DFT results

HfNb2Te2 (I4/mmm) | r2SCAN+rVV10 | stiffness coefficient c11: 190 GPa | stiffness coefficient c12: 92.5 GPa | stiffness coefficient c13: 22.4 GPa | stiffness coefficient c33: 57.7 GPa | stiffness coefficient c44: 19.6 GPa | stiffness coefficient c66: 92.0 GPa
TaAl28 (I-43m) | r²SCAN | average volume per atom: 16.2 Å³ per atom